First-principles data

Q: What does r2SCAN+rVV10 give for Li3TcO5 (#2)?
A: The crystal density is 3.38 g/cm^3 and the cohesive energy E_c is 4.77 eV atom⁻¹.

In the lab, InBr (Cmcm) shows a density of 4.96 g/cm³ (orthorhombic).
Task: estimate the r2SCAN+rVV10 result for InBr (#63).
Answer: crystal density 5.20 g/cm^3 and cohesive energy E_c 2.81 eV atom⁻¹

Q: What does rev-vdW-DF2 give for Y2NBr2 (R-3m)?
A: The crystal density is 5.25 g/cm^3, the energy above the convex hull of competing phases is -47 meV atom⁻¹ and the DOS at E_F is 0.29 per eV per atom.

Task: estimate the r2SCAN+rVV10 result for ordered CrTeBr0.5Cl0.5 (#25).
Answer: crystal density 5.16 g/cm^3, energy above the convex hull of competing phases 36 meV atom⁻¹, cohesive energy E_c 3.36 eV atom⁻¹ and DOS at E_F 0.19 per eV per atom

Task: estimate the DFT-PBE result for BaAuSb (#194).
Answer: crystal density 7.93 g/cm^3, energy above the convex hull of competing phases -159 meV atom⁻¹, cohesive energy E_c 3.48 eV atom⁻¹ and DOS at E_F 0.04 per eV per atom

Task: estimate the DFT-r2SCAN result for KTh2ZrAs4 (#166).
Answer: crystal density 6.71 g/cm^3, cohesive energy E_c 5.02 eV atom⁻¹ and DOS at E_F 0.337 per eV per atom

Q: What does DFT-r2SCAN give for YNi4In (#216)?
A: The crystal density is 8.53 g/cm^3, the energy above the convex hull of competing phases is -23 meV atom⁻¹, the cohesive energy E_c is 4.55 eV atom⁻¹ and the DOS at E_F is 0.68 per eV per atom.

Q: What does DFT-r2SCAN give for RbLaMo2O8 (#82)?
A: The crystal density is 4.88 g/cm^3, the energy above the convex hull of competing phases is 27 meV atom⁻¹ and the cohesive energy E_c is 5.81 eV atom⁻¹.

Q: What does r2SCAN+rVV10 give for Cd2I3 (#164)?
A: The crystal density is 5.54 g/cm^3, the energy above the convex hull of competing phases is 23 meV atom⁻¹ and the cohesive energy E_c is 2.02 eV atom⁻¹.

Q: What does DFT-PBE give for Mg2Nb3Si3 (#193)?
A: The crystal density is 5.22 g/cm^3, the energy above the convex hull of competing phases is 233 meV atom⁻¹, the cohesive energy E_c is 4.95 eV atom⁻¹ and the DOS at E_F is 0.56 per eV per atom.

Q: What does DFT-r2SCAN give for La2MgPd2 (#127)?
A: The crystal density is 6.82 g/cm^3, the energy above the convex hull of competing phases is -4 meV atom⁻¹, the cohesive energy E_c is 4.29 eV atom⁻¹ and the DOS at E_F is 0.66 per eV per atom.

Q: What does DFT (LDA) give for KNaMoO4 (#63)?
A: The crystal density is 3.37 g/cm^3.